Calculated properties

[Meep, on r²SCAN+U with the gap of HSE06] triclinic Zn₂V₄O₉ in P1̄: extinction ratio of the wire-grid polariser at a wavelength of 193 nm = 36.8 dB, wire-grid transmission for the passed polarisation at 193 nm = 24 %
[Meep, on r²SCAN] mu-Nb₆Fe₇ in R3̄m: extinction ratio of the wire-grid polariser at a wavelength of 193 nm = 14.3 dB, wire-grid transmission for the passed polarisation at 193 nm = 32 %
[Meep, on r²SCAN+rVV10 with the gap of HSE06] chalcopyrite ZnSiSb₂: extinction ratio of the wire-grid polariser at a wavelength of 193 nm = 16.0 dB, wire-grid transmission for the passed polarisation at 193 nm = 33 %
[Meep, on r²SCAN+U with the gap of HSE06] rhombohedral Sc₃VO₆ in R3̄: extinction ratio of the wire-grid polariser at a wavelength of 193 nm = 5.2 dB, wire-grid transmission for the passed polarisation at 193 nm = 66 %
[Meep, on r²SCAN] half-Heusler MgCuBi in F-43m: extinction ratio of the wire-grid polariser at a wavelength of 193 nm = 9.0 dB, wire-grid transmission for the passed polarisation at 193 nm = 27 %
[Meep, on r²SCAN+U with the gap of HSE06] monoclinic MoSi₂O₆ in C2/c: extinction ratio of the wire-grid polariser at a wavelength of 193 nm = 10.1 dB, wire-grid transmission for the passed polarisation at 193 nm = 53 %
[Meep, on r²SCAN] Sc4CdZn3 in P4/mmm: extinction ratio of the wire-grid polariser at a wavelength of 193 nm = 16.1 dB, wire-grid transmission for the passed polarisation at 193 nm = 36 %
[Meep, on r²SCAN] tetragonal FeAl₅ in I4/mcm: extinction ratio of the wire-grid polariser at a wavelength of 193 nm = 11.7 dB, wire-grid transmission for the passed polarisation at 193 nm = 31 %
[Meep, on r²SCAN] orthorhombic MoMn₂B₄ in Immm: extinction ratio of the wire-grid polariser at a wavelength of 193 nm = 26.6 dB, wire-grid transmission for the passed polarisation at 193 nm = 30 %
[Meep, on r²SCAN] monoclinic Sc₂CuAl₂ in C2/m: extinction ratio of the wire-grid polariser at a wavelength of 193 nm = 15.7 dB, wire-grid transmission for the passed polarisation at 193 nm = 33 %
[Meep, on r²SCAN with the gap of HSE06] orthorhombic CaSc₂O₄ in Pnma: extinction ratio of the wire-grid polariser at a wavelength of 193 nm = 7.1 dB, wire-grid transmission for the passed polarisation at 193 nm = 45 %
[Meep, on r²SCAN with the gap of HSE06] tetragonal V₂SiO₅ in I4₁/amd: extinction ratio of the wire-grid polariser at a wavelength of 193 nm = 14.5 dB, wire-grid transmission for the passed polarisation at 193 nm = 43 %
[Meep, on r²SCAN] orthorhombic Sr₇Sn₃O₂ in Cmmm: extinction ratio of the wire-grid polariser at a wavelength of 193 nm = 8.6 dB, wire-grid transmission for the passed polarisation at 193 nm = 21 %
[Meep, on r²SCAN with the gap of HSE06] 3C-SiC in F4̄3m: extinction ratio of the wire-grid polariser at a wavelength of 193 nm = 14.6 dB, wire-grid transmission for the passed polarisation at 193 nm = 5 %
[Meep, on r²SCAN with the gap of HSE06] rhombohedral NdGa₃(BO₃)₄ in R32: extinction ratio of the wire-grid polariser at a wavelength of 193 nm = -0.1 dB, wire-grid transmission for the passed polarisation at 193 nm = 96 %
[Meep, on r²SCAN with the gap of HSE06] tetragonal ordered Sn₀.₂₅Ge₀.₅Si₀.₂₅ in I4̄2d: extinction ratio of the wire-grid polariser at a wavelength of 193 nm = 14.5 dB, wire-grid transmission for the passed polarisation at 193 nm = 34 %
[Meep, on r²SCAN+rVV10 with the gap of G0W0@r²SCAN] ZnTe, gap: G0W0, wavelength: 193, period: 100, width: 30, height: 150: extinction ratio of the wire-grid polariser at a wavelength of 193 nm = 22.5 dB, wire-grid transmission for the passed polarisation at 193 nm = 33 %
[Meep, on r²SCAN with the gap of HSE06] Ba8Bi4H2O in I4/mmm: extinction ratio of the wire-grid polariser at a wavelength of 193 nm = 12.1 dB, wire-grid transmission for the passed polarisation at 193 nm = 24 %
[Meep, on r²SCAN+rVV10] Ti2SiAsTe2 in P-4m2, gap: HSE06, wavelength: 193, period: 100, width: 30, height: 150: extinction ratio of the wire-grid polariser at a wavelength of 193 nm = 19.4 dB, wire-grid transmission for the passed polarisation at 193 nm = 29 %
[Meep, on r²SCAN] Ca7Ge3N2 in Cmmm: extinction ratio of the wire-grid polariser at a wavelength of 193 nm = 7.6 dB, wire-grid transmission for the passed polarisation at 193 nm = 21 %
[Meep, on r²SCAN+U with the gap of HSE06] Ba5Cr5O14 in P-3m1: extinction ratio of the wire-grid polariser at a wavelength of 193 nm = 27.3 dB, wire-grid transmission for the passed polarisation at 193 nm = 26 %
[Meep, on r²SCAN] μ-W₆Fe₇: extinction ratio of the wire-grid polariser at a wavelength of 193 nm = 17.6 dB, wire-grid transmission for the passed polarisation at 193 nm = 35 %
[Meep, on r²SCAN+rVV10] cubic SbTe in Fm3̄m, gap: HSE06, wavelength: 193, period: 100, width: 30, height: 225: extinction ratio of the wire-grid polariser at a wavelength of 193 nm = 58.2 dB, wire-grid transmission for the passed polarisation at 193 nm = 15 %
[Meep, on r²SCAN+U with the gap of HSE06] Cr2Ta2O11 in R-3m: extinction ratio of the wire-grid polariser at a wavelength of 193 nm = 25.7 dB, wire-grid transmission for the passed polarisation at 193 nm = 28 %